First-principles data

[HSE06 on r2SCAN geometries] amorphous-phase InGaZnO4, O atom (bonded to 1 In, 2 Ga and 1 Zn; 2.92 Å from the defect) at an O vacancy (charge 0; the missing O was bonded to 2 In and 2 Ga; nearest metals In at 1.6 Å, Ga at 2.0 Å, Ga at 2.4 Å, In at 2.6 Å and Zn at 2.9 Å) (remark: such values missed their lab check; a learned potential made the glass): quadrupole coupling C_Q of ¹⁷O = -3.66 MHz